Computed values

tetragonal MgLa₃Y₂ (space group #123) | DFT-PBEsol | heat of formation 0.00 eV/atom
TaNbN (space group P4/nmm) | DFT-r2SCAN | heat of formation -0.83 eV/atom
orthorhombic Sc₄MoWN₈ (space group #22) | MACE-MPA-0+D3(BJ) (machine-learned potential) | heat of formation -1.20 eV/atom
trigonal K₂Mg₂Si₂O₇ (space group #162) | LAK (remark: doubtful: it includes the strain energy of another functional's geometry) | heat of formation -2.87 eV/atom